Simulation summary

compound, symmetry, case, theory, result
zinc(II) sulfide, F-43m, "Cu replacing Zn at a full screw dislocation, Burgers vector 1/2⟨110⟩, line along ⟨110⟩, core structure: shuffle set, in the middle of a six-membered ring, one defect per 15.2 Å of line", r²SCAN, "nearest-neighbor distance of Cu in bulk, q = -1 2.30 Å; Löwdin partial charge of Cu in the bulk for the -1 charge state 0.68 e"
elemental silicon, Fd-3m, "Cu_Si at the 90° Shockley partial, Burgers vector 1/6⟨112⟩, line along ⟨110⟩, glide plane (111), core structure: glide set, with the double-period reconstruction, one defect per 15.4 Å of line", r²SCAN, "distance between Cu and its closest neighboring atom at the core, charge -1 2.27 Å; q_Löwdin(Cu) at the dislocation core, defect charge q = -1 0.77 e; distance of the lowest-energy site from the dislocation core centre, charge state -1 0.9 Å; percentage excess in Voronoi volume, in the pristine core, at its preferred site in charge state -1 2.3 %"
carborundum, P63mc, "Cu_Si at the Si core of the Frank partial bounding an intrinsic stacking fault, polytype 4H, Burgers vector b = 1/4[0001], line sense ⟨11-20⟩, fault lying in (0001), best core structure located, defects 12.3 Å apart along the core", r²SCAN, "distance between Cu and its closest neighboring atom at the core, charge -1 2.04 Å; q_Löwdin(Cu) at the dislocation core, defect charge q = -1 0.91 e; distance of the lowest-energy site from the dislocation core centre, charge state -1 2.2 Å; percentage excess in Voronoi volume, in the pristine core, at its preferred site in charge state -1 13.7 %"